Calculated properties

## NbPt [P4/nmm]
HSEsol results
density of states within about 0.2 eV of the Fermi level: 0.469 states/eV per atom
mean Fermi velocity: 6.169 10⁵ m/s
shear modulus (Hill average): 62.73 GPa
Young's modulus (Hill average): 173.6 GPa
elastic constant C11: 370.9 GPa
elastic constant C12: 164.1 GPa

## TiRhNi₂ [I4/mmm], in the TiRhCu₂ lattice
r2SCAN+rVV10 results
density of states within about 0.2 eV of the Fermi level: 0.638 states/eV per atom
mean Fermi velocity: 2.715 10⁵ m/s
spin polarisation near the Fermi level: -50.73 %
largest spin moment on one atom: 0.582 μB

## CuGePS [R3m], strained +3.38% in shear between [11̄00] and [112̄0]
r2SCAN results
density of states within about 0.2 eV of the Fermi level: 0.054 states/eV per atom
energy relative to the unstrained cell: 2.955 meV/atom
shear stress: 1.480 GPa

## Nb₂Ni₃Co [R3̄m]
r2SCAN results
density of states within about 0.2 eV of the Fermi level: 1.480 states/eV per atom
shear modulus (Hill average): 103.1 GPa
Young's modulus (Hill average): 270.1 GPa
elastic constant C11: 372.7 GPa
elastic constant C12: 185.3 GPa
elastic constant C13: 152.6 GPa

## HfMoGe₄ [C2/m]
r2SCAN results
density of states within about 0.2 eV of the Fermi level: 0.292 states/eV per atom

## Au₄CuGa [Cmmm]
r2SCAN results
density of states within about 0.2 eV of the Fermi level: 0.306 states/eV per atom
Drude plasma energy (mean over directions): 8.053 eV
resistivity times mean free path, ρλ (mean over directions): 8.751 10⁻¹⁶ Ω m²

## Al₄LaY [F4̄3m]
HSEsol results
density of states within about 0.2 eV of the Fermi level: 0.590 states/eV per atom

## HgAl₂PbCl₄ [C2/m], in the HgIn₂PbCl₄ lattice
r2SCAN results
density of states within about 0.2 eV of the Fermi level: 0.156 states/eV per atom

## Pd₃SeS₅ [R3]
r2SCAN+D3(BJ) results
density of states within about 0.2 eV of the Fermi level: 0.290 states/eV per atom

## ZrNi₂Si₂ [I4/mmm], uniaxial [001] strain of +0.75%
r2SCAN results
density of states within about 0.2 eV of the Fermi level: 0.565 states/eV per atom
Drude plasma energy (mean over directions): 5.319 eV
Drude plasma energy (in the basal plane): 4.600 eV
Drude plasma energy (along c): 6.523 eV
resistivity times mean free path, ρλ (mean over directions): 9.652 10⁻¹⁶ Ω m²
resistivity times mean free path, ρλ (in the basal plane): 11.82 10⁻¹⁶ Ω m²

## AuCd₅ [P6̄2m], in the AuAg₅ lattice
WC results
density of states within about 0.2 eV of the Fermi level: 0.251 states/eV per atom

## PtZnAg₂ [P4mm]
MS0 results
density of states within about 0.2 eV of the Fermi level: 0.253 states/eV per atom
mean Fermi velocity: 10.81 10⁵ m/s